DFT results

## BaLaAuSe3 [P21/m]
r2SCAN+rVV10 shifted to the HSE06 gap results
RI at 589 nm (along b): 2.95
nc(589 nm): 2.93
refractive index n at 589 nm for polarisation normal to (100): 3.09

## KH₂At [P2₁/m, no. 11]
r2SCAN shifted to the HSE06 gap + SOC results
refractive index at 589 nm nearly normal to the ab plane: 1.74
index of refraction at 589 nm along a principal axis tilted 9° from a: 1.78
RI at 589 nm (along b): 1.80

## Mn₃GeCl₈ [R3̄m, no. 166]
r2SCAN+U+rVV10 shifted to the HSE06 gap results
n⊥c (λ = 589 nm): 2.01
nc(589 nm): 1.92

## BeIBr [Ima2, no. 46]
r2SCAN+rVV10 shifted to the HSE06 gap results
na(589 nm): 1.96
RI at 589 nm (along b): 1.90
nc(589 nm): 1.90

## C14H16N4O3 [P-1]
r2SCAN+rVV10 shifted to the HSE06 gap results
index of refraction at 589 nm along a principal axis tilted 13° from a: 1.56
refractive index (589 nm, 46° from c): 1.88
principal refractive index at 589 nm (31° from b): 2.14

## cadmium telluromolybdate (CdMoTeO₆) [P4̄2₁m, no. 113]
r2SCAN+rVV10 shifted to the HSE06 gap results
n⊥c (λ = 589 nm): 2.30
nc(589 nm): 2.12

## t-zirconium dioxide
r2SCAN shifted to the HSE06 gap results
n⊥c (λ = 589 nm): 2.24
nc(589 nm): 2.12
measured: ZrO2 (tetragonal, P42/nmc): refractive index 2.05 (film, visible region, approximate)

## cesium monosilicide (CsSi) [I4₁/acd, no. 142]
r2SCAN shifted to the HSE06 gap results
n⊥c (λ = 589 nm): 3.39
nc(589 nm): 3.15

## K₃InBi₂ [Ibam, no. 72]
r2SCAN+rVV10 shifted to the HSE06 gap results
na(589 nm): 3.37
RI at 589 nm (along b): 2.92
nc(589 nm): 3.95

## C₁₂H₁₀CuN₆O₃ [P1̄, no. 2]
r2SCAN+rVV10 shifted to the HSE06 gap results
principal refractive index at 589 nm (46° from b): 1.54
index of refraction at 589 nm along a principal axis tilted 29° from a: 2.00
refractive index (589 nm, 16° from c): 2.19

## PdH₂Br₆ [C2/c, no. 15]
r2SCAN+rVV10 shifted to the HSE06 gap results
refractive index (589 nm, 30° from c): 2.57
index of refraction at 589 nm along a principal axis tilted 18° from a: 4.45
RI at 589 nm (along b): 4.86

## K2TlNpF8 [I-4m2]
r2SCAN shifted to the HSE06 gap results
n⊥c (λ = 589 nm): 1.65
nc(589 nm): 2.05

## MgTiO3 [I4/mcm]
r2SCAN shifted to the HSE06 gap results
n⊥c (λ = 589 nm): 2.31
nc(589 nm): 2.30
measured: MgTiO3 (geikielite, R-3): refractive index 2.28 (at 589 nm, in the basal plane), refractive index 1.95 (single crystal, along c, natural mineral)

## Sr₄Ti₃O₁₀ [I4/mmm, no. 139]
r2SCAN shifted to the HSE06 gap results
n⊥c (λ = 589 nm): 2.21
nc(589 nm): 2.24

## Bi₂NiF₈ [C2/m, no. 12]
r2SCAN+U+rVV10 shifted to the HSE06 gap results
refractive index (589 nm, 43° from c): 1.75
index of refraction at 589 nm along a principal axis tilted 33° from a: 1.82
RI at 589 nm (along b): 1.85

## Rb₂NbO₂F₃ [Pnma, no. 62]
r2SCAN shifted to the HSE06 gap results
na(589 nm): 1.64
RI at 589 nm (along b): 1.70
nc(589 nm): 1.74

## CsBaPSe4 [P21/m]
r2SCAN+rVV10 shifted to the HSE06 gap results
refractive index (589 nm, 50° from c): 2.27
index of refraction at 589 nm along a principal axis tilted 30° from a: 2.35
RI at 589 nm (along b): 2.38

## C₁₆H₁₃NO₃ [P1̄, no. 2]
r2SCAN+rVV10 shifted to the HSE06 gap results
principal refractive index at 589 nm (28° from b): 1.55
index of refraction at 589 nm along a principal axis tilted 29° from a: 2.09
refractive index (589 nm, 40° from c): 2.55

## Hg₃MoTe₂F₆ [C2/m, no. 12]
r2SCAN+U+rVV10 shifted to the HSE06 gap results
index of refraction at 589 nm along a principal axis tilted 32° from a: 2.45
RI at 589 nm (along b): 2.68
refractive index (589 nm, 43° from c): 2.76

## C₁₄H₂₀Se₄ [P2₁/c, no. 14]
r2SCAN+rVV10 shifted to the HSE06 gap results
index of refraction at 589 nm along a principal axis tilted 36° from a: 1.74
RI at 589 nm (along b): 1.95
refractive index (589 nm, 35° from c): 2.07

## K₄ZnBi₂ [C222₁, no. 20]
r2SCAN shifted to the HSE06 gap + SOC results
na(589 nm): 3.11
RI at 589 nm (along b): 2.88
nc(589 nm): 3.90

## C₆H₄N₂S₃ [Cc, no. 9]
r2SCAN+rVV10 shifted to the HSE06 gap results
refractive index (589 nm, 47° from c): 1.85
RI at 589 nm (along b): 2.03
index of refraction at 589 nm along a principal axis tilted 43° from a: 2.12

## tetragonal potassium azide [I4/mcm, no. 140]
r2SCAN shifted to the HSE06 gap results
n⊥c (λ = 589 nm): 1.91
nc(589 nm): 1.46

## YbSnBr₄ [P2/m, no. 10]
r2SCAN+rVV10 shifted to the HSE06 gap results
refractive index n for 589 nm light polarised nearly normal to the b–c plane: 2.05
RI at 589 nm (along b): 2.26
refractive index (589 nm, 6° from c): 2.33